formula & space group & case & method & remark & result \\
\hline
tetragonal TaCu5 & P4/mmm & - & PBEsol & - & volume 12.4 Å³/atom \\
tetragonal SrLu2S2H4 & I4/mmm & under uniaxial strain of +0.5% in the [100] direction & r²SCAN & without LO-TO splitting & highest zone-center phonon frequency 1133 cm-1 \\
tetragonal Ta2Cr & P4/nmm & - & PBEsol & without LO-TO splitting & highest zone-center phonon frequency 295 cm-1 \\
trigonal CaMg2Al6C6 & P-31m & - & WC & - & mean electron effective mass 0.43 m_e \\
RbNaZn2As2 & P-3m1 & - & GAM & - & formation energy -0.22 eV/atom \\
trigonal Mg2HgZn5S8 & P3m1 & - & r²SCAN & without LO-TO splitting & highest zone-center phonon frequency 419 cm-1 \\
InGa3PBi3 & P3m1 & - & LDA & doubtful: it includes the strain energy of another functional's geometry & formation energy 0.06 eV/atom \\
tetragonal Ba4Hf3O10 & I4/mmm & - & MACE-MPA-0+D3(BJ) (machine-learned potential) & - & bulk modulus 141 GPa \\
monoclinic HfZrSnS6 & Cm & - & rVV10 & - & bulk modulus 37 GPa \\
CrIrS & Cmcm & - & r²SCAN+D3(BJ) & without LO-TO splitting & highest zone-center phonon frequency 375 cm-1 \\
tetragonal Ru5PdSi4 & P4/mmm & - & r²SCAN & - & phonon-limited resistivity at 300 K 19.8 μΩ cm \\
rhombohedral Ga2Al2AsSb3 & R3m & - & r²SCAN & - & volume 27.6 Å³/atom \\
Hf3CN2 & Immm & - & optB88-vdW & - & density of states within about 0.2 eV of the Fermi level 0.256 states/eV per atom \\
tetragonal Rb2MoCl4Br2 & I4/mmm & - & HSE06 & - & formation energy -1.50 eV/atom \\
YNi4In & F-43m & - & HSE12 & - & lowest optical phonon at the zone centre (negative if imaginary) 111.2 cm⁻¹ \\
rhombohedral RbLiBr2 & R-3m & - & PBEsol & - & lowest optical phonon at the zone centre (negative if imaginary) 69.62 cm⁻¹; mean electronic relative permittivity 3.063; long-wavelength refractive index (mean over directions) 1.750; birefringence (extraordinary less ordinary index) 0.023 \\
In7P5Sb2 & R3m & - & PET-MAD-S 1.6 (machine-learned potential) & - & lowest optical phonon at the zone centre (negative if imaginary) 24.24 cm⁻¹ \\
trigonal Mg2H2O3 & P-3m1 & under uniaxial strain of -2% in the [11-20] direction & DD-r²SCANH & - & calculated smallest direct gap 8.130 eV \\
orthorhombic LiAgO & Cmmm & - & LDA & - & density of states within about 0.4 eV of the Fermi level 0.098 states/eV per atom \\
orthorhombic In5P4Sb & Imm2 & -3.6% (100) biaxial strain, out-of-plane dimension fixed & MACE-MPA-0 (machine-learned potential) & - & lowest optical phonon at the zone centre (negative if imaginary) 37.77 cm⁻¹ \\
orthorhombic GaAl2P3 & C222_1 & - & r²SCAN & - & transverse speed of sound in a polycrystal 4.285 km/s; elastic Debye temperature 518.3 K \\
monoclinic CsRb2InBr2Cl2 & P2/m & - & PBEsol & - & calculated band gap 3.22 eV \\
monoclinic HfSnO4 & P2_1/c & - & HSE06 & - & calculated band gap 4.38 eV \\
hexagonal Mo4ZnInC2 & P-6m2 & - & PBEsol & - & volume 13.6 Å³/atom \\